Crystal & Space group & System & Theory & Result \\
\hline
Pd15P2 & R-3 & - & DFT-r2SCAN & Drude plasma energy 3.0 eV; Fermi velocity vF (rms) 0.40 ×10⁶ m/s; logarithmic moment ωln of the Eliashberg function 11 meV; Allen–Dynes root-mean-square phonon frequency ω2 16 meV; EPC constant λ × second moment of the phonon energy ⟨ω²⟩ 39 meV²; phonon energy at which the cumulative electron-phonon coupling λ(ω) reaches half its total 11 meV \\
BaW2O6 & C2/m & temperature: 600 K & r2SCAN+U & median phonon MFP for thermal transport 5.3 nm; median vg of heat-carrying phonons 2.2 km s⁻¹; median lifetime of heat-carrying phonons 2.8 ps \\